Calculated properties

half-Heusler TiPtSn [F-43m], ε_biax = +1.5% in the (001) plane
functional: PBEsol
energy relative to the unstrained cell: 5.373 meV/atom
mean in-plane stress, positive in tension: 3.029 GPa

Mg3S2Se [P-3m1], ε_biax = -1% in the (11-20) plane
functional: LDA
energy relative to the unstrained cell: 1.963 meV/atom
mean in-plane stress, positive in tension: -1.742 GPa

2H-SiC, ε = +2.4% along [1-100], all other strain components zero
functional: GFN1-xTB (tight binding)
energy relative to the unstrained cell: 7.816 meV/atom
uniaxial stress, positive in tension: 9.084 GPa

TaAg3 [Pm-3m], uniaxially strained by +1.5% along [111]
functional: PET-OMat-S (machine-learned potential)
energy relative to the unstrained cell: 1.330 meV/atom
uniaxial stress, positive in tension: 1.485 GPa

B2 MnAu [Pm-3m], +1.5% biaxial strain in the (111) plane
functional: SevenNet-l3i5 (machine-learned potential)
energy relative to the unstrained cell: 4.457 meV/atom
mean in-plane stress, positive in tension: 2.845 GPa

epsilon-FeSi [P2_13], uniaxially strained by -3% along [001]
functional: PBEsol
energy relative to the unstrained cell: 11.34 meV/atom

ordered Ta1.5Nb0.5O5 [Cm], +1.5% biaxial (100) strain at constant perpendicular cell length
functional: PBEsol
energy relative to the unstrained cell: 10.20 meV/atom
mean in-plane stress, positive in tension: 8.015 GPa

HfPt3Se8, sheet, +1.6% equibiaxial in-plane strain
functional: PBE
energy relative to the unstrained cell: 4.921 meV/atom
mean in-plane stress, positive in tension: 1.210 N/m

ordered Si0.5Ge0.5 [P6_3mc], -4.5% biaxial (11-20) strain at constant perpendicular cell length
functional: GFN1-xTB (tight binding)
energy relative to the unstrained cell: 60.18 meV/atom
mean in-plane stress, positive in tension: -10.13 GPa

Al2NP [P3m1], +2.4% biaxial strain in the (10-10) plane, other dimensions held
functional: LDA
energy relative to the unstrained cell: 14.51 meV/atom
mean in-plane stress, positive in tension: 6.338 GPa

half-Heusler NbFeSb, [001]–[110] shear strain: +6.75%
functional: PET-OMat-S (machine-learned potential)
energy relative to the unstrained cell: 16.66 meV/atom
shear stress: 4.498 GPa

MgLa2TiO6 [P2_1/c], [010]–[100] shear strain: +1.5%
functional: PBEsol
energy relative to the unstrained cell: 0.705 meV/atom
shear stress: 1.246 GPa